Calculated properties

According to r2SCAN, La on Zr's site next to interstitial H in ZrSiO4 (space group I41/amd) (charge 0) (remark: such values missed their lab check) has an initial-state ΔBE(O 1s) vs. defect-free crystal (single atom at r = 3.1 Å from defect center) of -0.44 eV, an initial-state ΔBE(O 1s) vs. defect-free crystal (single atom at r = 3.2 Å from defect center) of 0.16 eV, an initial-state ΔBE(O 1s) vs. defect-free crystal (single atom at r = 3.3 Å from defect center) of -0.32 eV, an initial-state ΔBE(O 1s) vs. defect-free crystal (single atom at r = 3.4 Å from defect center) of -0.48 eV, an initial-state ΔBE(O 1s) vs. defect-free crystal (single atom at r = 3.6 Å from defect center) of 0.05 eV and an initial-state ΔBE(O 1s) vs. defect-free crystal (single atom at r = 3.8 Å from defect center) of -0.32 eV.

At the PBEsol + Landauer transport level, Mo substituting for Cu at the (211) twin boundary in θ-CuAl2 (2.71 solute atoms per nm²) (remark: the same calculation in r2SCAN missed its lab check on pure metals' clean boundaries; may include another fault beside the boundary; may not be converged) shows a segregation-induced change in GB specific resistance of 0.251 fΩ m², a RA product of 1.12 fΩ m², an average electron reflection coefficient of 52.4 % and a Landauer conductance per unit cross-sectional area of 0.4691 ×10¹⁵ S/m².